Calculated properties

Task: estimate the r²SCAN+rVV10 result for Mn2GeSe5 (space group P-3m1, trigonal) (remark: the magnetic order is undecided).
Answer: net magnetic moment μ 1.00 Bohr magnetons per atom

Task: estimate the r2SCAN meta-GGA result for Rb4Ho4TcGe (space group P21/m, monoclinic).
Answer: volume 48.9 Å³ per atom

Q: What does r²SCAN+U give for Cu3FeO6 (space group Ia-3, cubic)?
A: The net magnetic moment μ is 0.50 Bohr magnetons per atom.

In the lab, ZrP (Fm-3m) shows a density of 5.43 g/cm³ (α, X-ray).
Task: estimate the r2SCAN meta-GGA result for ZrP (space group Fm-3m, cubic).
Answer: crystal density 5.48 g/cm^3, cohesive energy Ec 6.05 eV atom⁻¹ and density of states at the Fermi level 0.454 per eV per atom

In the lab, LaP (Fm-3m) shows a bulk modulus of 67 GPa.
Task: estimate the r²SCAN+rVV10 result for rock-salt LaP.
Answer: B0 78 GPa

In experiments on PbTiO3 (P4mm), the Young's modulus is 81 GPa (298 K).
Q: What does r²SCAN+rVV10 give for pre-perovskite PbTiO3 (space group I4/m)?
A: The G is 46 GPa and the E is 114 GPa.

Q: What does HSE06 fit to orders give for LiMnAs (space group P4/nmm, tetragonal) (transition: Néel)?
A: The mean-field Néel temperature T_N from HSE06 energy mapping is 1446 K, the HSE06 Weiss constant from a fit to ordered spin states is -2363 K, the width of the magnon spectrum from mapping HSE06 energies of magnetic orders onto a spin model is 164 meV and the magnon speed from a fit to HSE06 energies of magnetic configurations is 44.7 km s⁻¹.

Q: What does r²SCAN+rVV10 give for Cu2Fe2WS5 (space group P1, triclinic)?
A: The volume is 17.7 Å³ per atom.